[r2SCAN meta-GGA] Na2LiB3O6 in C2/c, No. 15: ε_s = 7
[r2SCAN meta-GGA] CuPtPS2 in Cmc2_1, No. 36: ε_s = 20
[r2SCAN meta-GGA] alpha-RuP4: ε_s = 20
[r2SCAN+rVV10] TlPt2Se3 in R-3m, No. 166: ε_s = 17
[r2SCAN+rVV10] InPS4 in I-4, No. 82: ε_s = 9
[r2SCAN+rVV10] LiAuSe in Cmcm, No. 63: ε_s = 11
[r2SCAN+rVV10] Au3AsSe3 in R3c, No. 161: ε_s = 12
[r2SCAN+rVV10] Rb2PdAs2 in Cmcm, No. 63: ε_s = 11
[r2SCAN meta-GGA] SrB2C2 in I4/mcm, No. 140: ε_s = 18
[r2SCAN+rVV10] BaMgH2F2 in Cmc2_1, No. 36: ε_s = 12
[r2SCAN+rVV10] K2MgSnI6 in P312: ε_s = 9
[r2SCAN meta-GGA] AgPbMgF5 in C2/c, No. 15: ε_s = 27
[r2SCAN+rVV10] WOI3 in Immm: ε_s = 18
[r2SCAN+rVV10] defect chalcopyrite CdIn2Te4: ε_s = 12
[DFT (PBEsol)] NaTh2N3 in Immm, No. 71: ε_s = 48
[r2SCAN+rVV10] Cs2K8U5O20 in C2/m: ε_s = 12
[r2SCAN meta-GGA] Mg(N3)2 in Pnnm, No. 58: ε_s = 5
[r2SCAN+rVV10] β-PbF2: ε_s = 27; vs experiment: static permittivity = 29 (fluorite, single crystal, 298 K)
[r2SCAN+rVV10] Ra2SrI6 in P-3m1, No. 164: ε_s = 8
[r2SCAN meta-GGA] Ba2NiZrO6 in Fm-3m, No. 225: ε_s = 32
[r2SCAN meta-GGA] Cs3PO4 in Pmmn, No. 59: ε_s = 9
[r2SCAN meta-GGA] CdAl2O4 in I-4, No. 82: ε_s = 7
[r2SCAN+D4] Bi4Cd2O7I2 in P2_1, No. 4: ε_s = 18
[r2SCAN meta-GGA] WO3 in Cc, No. 9: ε_s = 32; vs experiment: WO3 (P21/c): static permittivity = 300
[DFT-LDA] BaP2O5F2 in C2: ε_s = 8
[r2SCAN meta-GGA] ZnP4O11 in P21/c: ε_s = 5
[r2SCAN meta-GGA] HgAs2O6 in P-31m, No. 162: ε_s = 13
[HSE06 hybrid DFT] LiAl(CN2)2 in C2/m, No. 12: ε_s = 10
[r2SCAN+D4] ThNF in P-3m1, No. 164: ε_s = 17
[r2SCAN+rVV10] SrBi2Te4 in R-3m: ε_s = 36
[r2SCAN+rVV10] Nb2Mo2O11 in C2, No. 5: ε_s = 26
[r2SCAN+rVV10] PbSnF4 in P2/c, No. 13: ε_s = 28